Calculated properties

K2AgI2Br (Immm); HSE12; calculated band gap: 3.7 eV